Computed values

MnAl$_{2}$TiO$_{6}$ (R3), +0.5% isotropic strain within the (0001) plane by DFT (PBEsol) (remark: not the ground state) -> net spin moment 0.5 Bohr magnetons per atom
K$_{2}$NaUI$_{6}$ (Fm$\bar{3}$m) by DFT (PBEsol) -> net spin moment 0.3 Bohr magnetons per atom
MnAu$_{2}$In (Pmmm) by PBEsol+SOC -> net spin moment 0.0 Bohr magnetons per atom
anti-ThCr2Si2-type Dy$_{2}$BiO$_{2}$, pressure: 10 GPa by WC -> net spin moment 2.0 Bohr magnetons per atom